Relaxed structures from a DFT study of an N vacancy near the interface of Si3N4 on GaN(1-100)

They can include metastable forms and reference structures, such as a clean host or a free molecule. Learned potentials proposed many of the starting structures, and made any amorphous part.

A periodic cell (Ga160H36N299Si100, charge +1), relaxed in HSE06:
595
Lattice="12.7344 10.3688 0 -12.7344 10.3688 0 -0.7444 -0.0573 24.4299" pbc="T T T"
Ga -1.799 2.437 0.524
N 4.536 4.477 0.541
Ga -8.052 12.768 0.459
Ga -1.794 12.815 0.538
Ga 4.691 12.865 0.481
Ga -4.951 12.968 0.461
Ga 7.782 12.968 0.451
N 4.559 14.877 0.543
N -11.313 9.578 0.631
N 1.537 9.634 0.606
Ga 1.462 2.493 0.658
N -5.042 4.615 0.701
N 1.292 4.553 0.668
N -1.861 9.697 0.701
N 10.826 9.695 0.686
Ga 1.453 12.943 0.67
N -1.925 14.835 0.747
N -5.065 14.993 0.693
N 1.285 14.976 0.704
N -1.909 4.458 0.756
N 4.685 9.699 0.8
Ga -1.877 7.725 0.922
Ga 1.319 7.698 0.856
Ga -8.176 7.754 0.939
Ga 4.504 7.768 0.898
N -7.995 9.694 0.856
Ga 1.269 18.042 0.937
Ga -1.921 18.104 0.93
Ga -5.008 7.721 0.964
Ga 7.694 7.73 0.956
N -4.952 9.66 0.979
N 7.751 9.665 0.966
N -0.197 1.911 1.55
Ga -0.153 10.345 1.504
Ga 12.529 10.325 1.519
N -3.398 12.325 1.544
N 9.333 12.323 1.539
Ga 2.928 5.142 1.59
Ga -9.704 10.329 1.64
N -9.641 12.293 1.596
N -0.187 12.3 1.562
N 3.091 12.332 1.599
N -6.482 12.364 1.579
N 6.247 12.366 1.585
Ga 2.949 15.518 1.591
Ga -3.454 5.143 1.742
Ga -0.287 5.15 1.677
Ga 6.095 5.143 1.696
Ga -3.364 10.385 1.736
Ga 3.042 10.375 1.687
Ga 9.339 10.387 1.734
Ga -3.471 15.516 1.74
Ga -0.308 15.518 1.698
Ga 6.113 15.515 1.695
N -6.619 7.078 1.84
N -0.275 7.113 1.806
N 2.914 7.087 1.769
N 6.059 7.083 1.798
Ga -6.505 10.422 1.796
Ga 6.194 10.426 1.758
N -0.344 17.473 1.847
N 2.915 17.462 1.759
N -3.432 7.083 1.869
N -3.48 17.454 1.875
Ga -0.216 2.543 3.43
Ga 3.018 2.558 3.447
N 2.962 4.512 3.44
N -0.19 9.724 3.406
Ga -3.396 12.929 3.448
Ga -0.213 12.914 3.443
Ga 9.336 12.93 3.444
N 2.968 14.895 3.45
N -0.215 20.088 3.42
N -3.429 4.501 3.547
N -0.239 4.499 3.496
N -9.758 9.703 3.476
N 2.985 9.708 3.494
N 9.347 9.72 3.547
Ga -6.555 12.944 3.459
Ga 3.02 12.945 3.457
Ga 6.182 12.946 3.461
N -6.614 14.887 3.507
N -3.437 14.871 3.544
N -0.25 14.867 3.515
N 6.129 14.886 3.513
Ga 2.936 7.741 3.577
Ga -6.599 7.758 3.626
Ga -3.413 7.756 3.642
Ga -0.238 7.762 3.593
Ga 6.109 7.759 3.602
Ga 9.298 7.758 3.647
N -6.564 9.721 3.587
N -3.372 9.72 3.55
N 6.152 9.722 3.559
Ga -0.268 18.131 3.623
Ga 2.938 18.109 3.578
N -1.8 1.931 4.386
N 1.395 1.934 4.364
Ga 1.366 5.143 4.407
Ga 4.527 5.158 4.434
Ga -11.363 10.348 4.381
Ga -1.762 10.348 4.416
Ga -8.181 10.353 4.444
Ga 1.379 10.354 4.391
Ga 10.955 10.351 4.421
N -8.145 12.305 4.407
N -4.975 12.307 4.41
N -1.798 12.298 4.392
N 1.4 12.308 4.373
N 4.59 12.309 4.413
N 7.759 12.305 4.411
Ga 1.365 15.515 4.41
Ga 4.537 15.53 4.437
Ga -1.82 5.146 4.454
Ga -5.015 5.159 4.466
N -8.208 7.115 4.495
N -5.013 7.11 4.524
N -1.815 7.104 4.514
N 1.354 7.101 4.481
N 4.521 7.111 4.495
N 7.692 7.111 4.514
Ga -4.966 10.358 4.471
Ga 4.558 10.359 4.453
Ga 7.751 10.357 4.46
Ga -5.024 15.528 4.465
Ga -1.832 15.514 4.464
N -1.846 17.47 4.53
N 1.346 17.473 4.479
Ga 1.385 2.559 6.234
N -11.361 9.704 6.226
N 1.377 9.704 6.231
Ga 1.386 12.932 6.242
Ga -1.8 2.556 6.255
N -5.01 4.517 6.292
N -1.82 4.507 6.288
N 1.379 4.513 6.252
N 4.55 4.524 6.27
Ga -1.819 7.74 6.333
Ga 1.363 7.744 6.304
Ga -8.192 7.756 6.322
Ga -5.008 7.752 6.342
Ga 4.54 7.755 6.322
Ga 7.713 7.751 6.336
N -8.189 9.712 6.269
N -4.979 9.707 6.283
N -1.776 9.7 6.255
N 4.548 9.712 6.274
N 7.746 9.707 6.274
N 10.948 9.7 6.258
Ga -8.163 12.941 6.262
Ga -4.984 12.938 6.271
Ga -1.799 12.924 6.26
Ga 4.573 12.945 6.267
Ga 7.75 12.938 6.27
N -5.014 14.886 6.29
N -1.825 14.874 6.295
N 1.378 14.885 6.257
N 4.552 14.896 6.275
Ga -1.833 18.11 6.344
Ga 1.36 18.113 6.305
N -0.199 1.919 7.183
Ga -3.418 5.143 7.223
Ga -0.215 5.136 7.195
Ga 2.963 5.156 7.205
Ga 6.135 5.161 7.224
N -6.604 7.117 7.242
N -3.419 7.097 7.24
N -0.223 7.092 7.218
N 2.949 7.11 7.222
N 6.124 7.115 7.245
Ga -12.932 10.333 7.186
Ga -9.785 10.348 7.176
Ga -3.376 10.338 7.17
Ga -0.193 10.334 7.19
Ga 2.952 10.35 7.181
Ga 9.35 10.338 7.168
Ga -6.583 10.356 7.165
Ga 6.15 10.358 7.17
N -9.762 12.304 7.181
N -6.578 12.312 7.206
N -3.388 12.293 7.193
N -0.197 12.289 7.189
N 2.974 12.306 7.187
N 6.157 12.313 7.21
N 9.346 12.293 7.191
Ga -3.424 15.511 7.227
Ga -0.218 15.505 7.198
Ga 2.964 15.526 7.207
Ga 6.14 15.531 7.225
N -3.435 17.466 7.24
N -0.229 17.462 7.217
N 2.949 17.48 7.22
Ga -0.192 2.534 9.046
Ga -3.388 2.552 9.047
N -0.209 4.486 9.03
N 2.984 4.532 9.05
Ga -0.241 7.724 9.044
Ga -9.782 7.755 9.046
Ga 2.952 7.755 9.047
N -9.774 9.712 9.007
N -6.581 9.725 8.974
N -3.386 9.68 8.98
N -0.18 9.681 9.024
N 2.961 9.712 9.011
N 6.152 9.725 8.978
N 9.344 9.68 8.979
Ga -9.753 12.951 9.031
Ga 2.982 12.952 9.037
N -0.21 14.855 9.034
Ga -0.244 18.093 9.044
N -0.183 20.05 9.022
N -3.438 4.501 9.062
Ga -3.443 7.725 9.075
Ga -6.599 7.769 9.076
Ga 6.132 7.769 9.078
Ga -3.387 12.92 9.05
Ga -0.191 12.903 9.052
Ga -6.57 12.96 9.065
Ga 6.164 12.962 9.068
N -6.59 14.904 9.061
N -3.441 14.869 9.064
N 2.984 14.901 9.053
N 6.147 14.905 9.062
Ga -3.451 18.094 9.075
Ga -1.822 5.094 9.948
N -1.839 7.047 9.942
N 1.352 7.092 9.949
Ga -4.975 10.349 9.87
Ga -1.798 10.288 9.909
Ga 10.934 10.288 9.907
Ga -8.166 10.399 9.868
Ga 4.567 10.401 9.873
Ga 7.758 10.35 9.873
N -1.846 17.416 9.938
N 1.351 17.461 9.945
N -1.786 1.875 9.966
N 1.418 1.907 9.988
Ga 1.378 5.132 9.96
Ga -5.022 5.154 10.043
Ga 4.575 5.175 10.014
N -8.199 7.128 9.981
N -5.036 7.106 10.036
N 4.532 7.127 9.984
N 7.693 7.105 10.038
Ga -11.337 10.321 9.989
Ga 1.399 10.321 9.994
N -1.785 12.244 9.971
N -4.971 12.313 9.995
N 1.419 12.277 9.995
N 7.763 12.314 9.995
N -8.18 12.359 10.003
N 4.555 12.36 10.01
Ga -5.025 15.522 10.044
Ga -1.824 15.462 9.951
Ga 1.377 15.5 9.964
Ga 4.577 15.544 10.015
N -4.973 9.683 11.636
N 7.762 9.683 11.639
N -8.116 9.777 11.64
N 4.615 9.777 11.645
N -1.785 9.584 11.687
N 10.948 9.585 11.688
Ga -1.759 2.458 11.823
Ga 1.46 2.523 11.831
N -1.831 4.401 11.753
N 1.408 4.468 11.783
Ga -1.896 7.642 11.766
Ga 1.298 7.733 11.755
Ga -8.246 7.821 11.783
Ga 4.484 7.821 11.785
Ga -1.758 12.824 11.83
Ga 1.461 12.891 11.84
N -1.833 14.766 11.756
N 1.407 14.835 11.787
Ga -1.901 18.01 11.762
Ga 1.297 18.101 11.752
N -5.073 4.547 11.907
N 4.61 4.616 11.881
Ga -5.078 7.761 11.895
Ga 7.654 7.761 11.895
N -11.3 9.691 11.852
N 1.436 9.69 11.857
Ga -8.165 13.037 11.866
Ga -4.934 12.961 11.859
Ga 4.567 13.039 11.875
Ga 7.799 12.963 11.858
N -5.075 14.914 11.907
N 4.611 14.986 11.883
Ga -6.505 10.412 12.543
Ga 6.228 10.414 12.542
N -0.296 6.965 12.647
Ga -3.373 10.143 12.618
Ga 9.361 10.145 12.621
N -6.559 12.333 12.644
N 6.176 12.335 12.647
N -0.301 17.327 12.632
N -0.095 1.853 12.747
Ga -0.233 4.965 12.705
N 2.853 7.099 12.71
Ga -12.961 10.245 12.743
Ga -0.228 10.243 12.745
Ga -0.234 15.326 12.711
N 2.857 17.469 12.703
Ga -3.4 4.958 12.79
Ga 2.945 5.164 12.762
N -3.46 6.94 12.767
Ga -9.594 10.329 12.76
Ga 3.14 10.332 12.769
N -3.35 12.101 12.792
N 9.384 12.106 12.788
N -0.093 12.215 12.756
Ga -3.402 15.323 12.79
Ga 2.946 15.535 12.764
N -3.465 17.307 12.768
N -6.729 7.371 12.933
N 6.002 7.368 12.934
Ga -6.612 5.3 13.04
Ga 6.122 5.298 13.038
N -9.696 12.294 12.972
N 3.036 12.297 12.986
H -6.569 12.51 13.649
H 6.17 12.511 13.651
N -8.886 9.163 14.136
N 3.847 9.161 14.141
H -0.767 9.864 14.135
H -0.756 20.243 14.138
Si -10.059 7.98 14.227
Si 2.672 7.98 14.234
N -3.769 9.194 14.201
N 8.969 9.195 14.208
N -0.297 4.05 14.349
Si -0.294 7.429 14.314
Si 5.46 8.549 14.346
Si -0.295 17.783 14.298
Si -0.102 2.386 14.45
N -3.423 3.884 14.376
N 3.174 4.34 14.413
Si -3.453 7.54 14.443
Si -7.273 8.552 14.351
N -6.357 9.969 14.372
N 6.376 9.965 14.367
N -3.438 14.243 14.374
N -0.312 14.405 14.353
N 3.174 14.718 14.416
Si -3.453 17.907 14.444
Si -3.148 2.194 14.506
Si -3.148 12.555 14.511
Si -0.101 12.747 14.462
N 1.063 8.456 14.634
Si -9.816 13.025 14.637
N 1.061 18.808 14.617
Si 2.913 13.036 14.654
N -1.852 7.513 14.97
N -6.714 15.364 14.994
N 6.022 15.37 14.991
N -1.85 17.869 14.963
N -1.562 1.78 15.117
N -1.562 12.14 15.126
Si -4.85 10.035 15.185
Si 7.881 10.04 15.182
N 1.409 2.128 15.379
N 1.405 12.515 15.406
N 0.29 16.646 15.416
H -1.554 0.854 15.526
Si 4.479 4.417 15.522
N -4.308 6.319 15.491
N 0.284 6.303 15.452
H -1.56 11.217 15.541
Si 4.479 14.798 15.527
N -4.31 16.683 15.496
N -4.137 11.587 15.634
N 8.587 11.598 15.622
N 2.877 7.147 15.695
N 5.581 7.573 15.748
N 2.884 17.516 15.689
Si -0.362 4.83 15.845
N -7.151 7.579 15.753
N -8.457 13.017 15.802
N 4.269 13.033 15.815
Si -3.549 4.686 15.859
Si -3.556 15.042 15.857
Si -0.365 15.188 15.851
H -1.793 17.635 15.945
Si -5.97 6.307 16.029
Si 6.762 6.303 16.029
H -1.795 7.277 15.953
Si 1.279 7.46 16.115
Si 1.279 17.801 16.09
N -1.953 4.866 16.523
N -5.028 9.038 16.545
N 7.691 9.047 16.545
H -5.39 13.854 16.47
H 7.328 13.907 16.493
N -1.961 15.214 16.517
Si -8.531 7.119 16.689
Si 4.205 7.11 16.678
H -6 8.778 16.678
H 6.717 8.794 16.671
N -4.47 3.561 16.892
N -10.513 10.437 16.889
N 2.232 10.489 16.937
N -4.465 13.907 16.894
N 4.26 5.367 16.985
N 4.274 15.749 16.989
Si 1.616 1.708 17.105
H 1.588 4.817 17.097
H 1.568 15.241 17.127
N 0.644 4.467 17.212
Si 1.621 12.138 17.151
N 0.631 14.871 17.241
Si -4.06 12.229 17.305
Si 8.652 12.248 17.286
Si -8.309 12.588 17.459
Si 4.419 12.63 17.478
N 0.829 8.026 17.612
H -2.811 9.777 17.596
H 9.9 9.769 17.596
N 0.79 18.357 17.573
N -6.111 6.261 17.894
N 6.594 6.263 17.901
Si -4.19 9.458 17.947
Si -11.706 9.688 17.851
Si 1.068 9.725 17.91
N -0.702 20.276 17.931
Si 8.519 9.469 17.951
N -0.659 9.942 18.012
N -7.951 10.956 18.032
N 4.792 10.991 18.025
Si -1.849 5.338 18.137
N -8.88 8.1 18.078
N 3.857 8.098 18.069
Si -9.312 9.829 18.1
Si 3.46 9.857 18.105
N -9.89 12.833 18.12
Si -1.887 15.697 18.126
N 0.224 1.94 18.227
Si 5.369 5.083 18.244
N 2.846 12.909 18.153
N 5.621 13.675 18.242
N -2.635 2.096 18.27
N -4.987 11.025 18.309
N 7.737 11.042 18.301
N -2.621 12.448 18.32
N 0.252 12.375 18.294
N -7.137 13.651 18.256
Si 5.381 15.473 18.252
N -1.849 17.389 18.315
N -1.77 7.027 18.364
Si -0.606 8.215 18.536
Si -0.662 18.554 18.466
Si -1.254 1.005 18.688
Si 0.345 3.625 18.663
Si 0.363 14.08 18.735
Si -1.192 11.416 18.763
H 2.31 6.2 18.912
H 2.354 16.559 18.858
N -3.375 5.136 18.991
N -4.249 8.066 18.959
N 8.441 8.074 18.962
Si -6.518 10.638 19.024
Si 6.211 10.671 19.029
N -3.416 15.485 18.977
N -1.15 4.179 19.226
N -10.662 9.828 19.233
N -1.174 14.585 19.245
Si -5.855 7.503 19.273
Si 6.837 7.532 19.273
N 2.155 9.842 19.28
Si -2.772 3.503 19.398
Si -3.169 6.842 19.408
Si 3.443 7.002 19.377
N -6.674 9 19.409
N 6.023 9.032 19.404
Si -2.784 13.875 19.418
Si -3.223 17.197 19.384
Si 3.433 17.375 19.408
N 4.747 5.839 19.702
N 4.784 16.24 19.712
Si 2.753 2.784 19.834
N 1.548 4.041 19.861
H -5.228 4.365 19.896
Si -6.978 13.134 19.921
Si 5.787 13.163 19.909
Si 2.745 13.288 19.868
N 1.558 14.576 19.924
H -5.294 14.744 19.924
N -0.061 8.402 20.143
H -7.372 8.921 20.142
N -0.159 18.709 20.077
H 5.362 8.973 20.173
N 11.022 10.786 20.341
Si -11.267 8.907 20.518
N -1.553 10.845 20.455
N -6.73 11.546 20.51
N 6.01 11.571 20.51
N -8.466 13.64 20.531
N 4.302 13.66 20.508
Si 1.574 8.907 20.555
N -5.845 14.238 20.621
N 6.957 14.223 20.59
N -9.908 7.836 20.806
N 2.88 7.811 20.839
N -3.284 2.819 20.921
H -0.637 3.253 20.901
N -3.318 13.185 20.938
N -2.708 6.899 21.02
N -5.814 7.228 21.004
N 6.813 7.261 21.006
N -10.605 12.089 20.997
N 2.061 12.223 21.005
H -0.724 13.821 20.963
N -2.838 17.247 21.016
Si 4.776 4.804 21.102
Si 4.779 15.19 21.117
H -2.006 6.184 21.218
H -2.133 16.543 21.249
Si -0.892 19.838 21.163
H -5.698 6.271 21.296
H 7.052 6.326 21.3
Si -0.72 9.524 21.277
Si 1.657 4.758 21.387
H -9.927 11.453 21.395
H 2.708 11.547 21.38
Si -2.137 1.669 21.535
N -0.632 2.456 21.526
Si 1.744 15.4 21.468
Si -2.106 12.105 21.586
N -0.677 13.008 21.565
N 3.268 5.257 21.842
N -12.072 9.739 21.821
Si -4.707 3.237 21.872
Si -4.736 13.611 21.885
N 3.35 15.62 21.881
N 0.912 9.638 21.957
Si 0.943 2.181 22.14
Si 0.915 12.777 22.149
N 0.996 6.185 22.153
Si 2.582 6.861 22.216
Si -6.845 11.375 22.304
Si 5.873 11.426 22.303
H -1.225 3.793 22.443
Si -2.888 7.833 22.397
Si -5.754 8.269 22.442
Si 6.843 8.315 22.444
N 1.164 16.806 22.368
Si -3.042 18.204 22.382
H -1.18 14.342 22.486
Si 2.642 17.824 22.497
N -1.825 19.413 22.51
N -4.166 9.029 22.65
N -1.69 9.07 22.577
N 1.243 3.772 22.669
N 8.44 9.057 22.655
N -6.965 9.591 22.679
N 5.627 9.646 22.657
N 1.2 14.353 22.669
N 5.578 15.232 22.689
N -7.234 15.266 22.698
N -4.327 14.996 22.849
N -4.288 4.606 22.854
N -1.31 4.726 22.864
N -5.634 12.489 22.915
N 7.132 12.482 22.906
N -1.302 15.285 22.876
N -10.04 9.181 23.097
N -2.591 11.702 23.213
N 10.123 11.683 23.184
N -8.304 11.617 23.301
N 4.451 11.766 23.317
Si 0.301 5.051 23.382
Si -11.532 10.02 23.397
Si -2.864 10.027 23.399
Si 9.796 10.023 23.383
Si 1.434 10.216 23.448
Si 0.316 15.628 23.439
Si 4.077 15.683 23.438
Si -5.738 5.338 23.524
Si 4.026 5.301 23.483
Si -8.542 9.914 23.534
Si 4.013 10.107 23.508
N 0.934 11.83 23.547
Si -5.779 15.728 23.525
Si -2.786 5.136 23.579
N 3.49 6.936 23.642
N -5.808 7.036 23.647
N 6.797 7.056 23.638
N -11.736 11.687 23.581
Si -2.816 15.549 23.586
N -2.776 6.803 23.724
N -8.971 6.946 23.683
N -2.938 17.206 23.738
H 0.2 6.813 23.993
H -0.028 17.191 24.096
H -5.762 9.857 24.425
H 6.955 9.866 24.412
